Computed values

| formula | space group | theory | calculated Eg (direct) [eV] | largest local magnetic moment (spin contribution) [μB] |
|---|---|---|---|---|
| FMnN | Pmn2_1 | HSE06 | 1.367 | 2.850 |